| compound | symmetry | case | method | remark | quadrupole coupling eQVzz/h of ⁹¹Zr [MHz] | field-gradient asymmetry η |
|---|---|---|---|---|---|---|
| monoclinic ZrO2 | P21/c | vacancy of O next to a vacancy of Zr, charge -3, spin 1/2, on the O site with 3 Zr at a mean 2.09 Å, about C1 symmetry, nucleus: Zr with 6 O at 2.04 to 2.26 Å, with the most spin | HSE06 | not checked against measurements | -48.7 | 0.58 |